Simulation summary

## CdCu$_4$ (space group I4/m)
DFT-r2SCAN results
calculated band gap: 0.00 eV

## Cu2ZrTe3 (space group C2/m), at 8 GPa
DFT-HSE06 results
volume: 22.3 Å³ per atom

## CuCdGaS$_3$ (space group Cm)
DFT-HSE06 results
lowest optical phonon at the zone centre (negative if imaginary): 60.24 cm⁻¹

## CsCl-type CoSi (space group Pm-3m), under +6.75% shear between [001] and [110]
DFT-r2SCAN results
net moment: 0.46 μB per atom

## MgBeSn$_2$P$_4$ (space group I-4)
DFT-r2SCAN results
lattice constant a: 5.611 Å
lattice constant c: 11.34 Å
density: 3.670 g/cm³
mean distance to the nearest neighbour: 2.331 Å

## CuPt3 (space group Pmmm)
PET-OMAD-S (machine-learned potential) results
bulk modulus: 239 GPa

## L12 TaRh$_3$, uniaxially strained by -2.4% along [001]
DFT-PBEsol results
lowest optical phonon at the zone centre (negative if imaginary): 129.2 cm⁻¹

## TiNbWAl$_9$ (space group Fmm2)
rev-vdW-DF2 results
density of states within about 0.4 eV of the Fermi level: 0.236 states/eV per atom

## ordered Cs$_{0.5}$Na$_{0.5}$InO (space group Cm)
DFT-HSE06 results
mean electron mass: 0.46 electron masses

## ordered In$_{0.2}$Ga$_{0.4}$Al$_{0.4}$P (space group Imm2)
DFT-r2SCAN results
remark: doubtful
mean electron mass: 0.36 electron masses

## CaAg$_2$Ga$_4$ (space group I4/mmm)
DFT-r2SCAN results
volume: 19.1 Å³ per atom

## AgCu$_2$Bi (space group Pmmn)
DFT-r2SCAN results
energy of formation: 0.21 eV per atom